Simulation summary

With DFT (r2SCAN), we obtain for SmCrSe<sub>3</sub> (Pnma, orthorhombic) (remark: 4f moments left out) a magnetic moment per atom of 0.00 μB/atom.
Calculations on HfNbPt<sub>2</sub> (Amm2, orthorhombic) with DFT (r2SCAN) yield a magnetic moment per atom of 0.17 μB/atom.
With DFT (r2SCAN), we obtain for Rb<sub>2</sub>LiAlF<sub>6</sub> (R3, rhombohedral) a magnetic moment per atom of 0.00 μB/atom.
Calculations on BaCuSi<sub>2</sub>O<sub>6</sub> (P4/mmm, tetragonal) with r2SCAN+rVV10 yield a magnetic moment per atom of 0.00 μB/atom.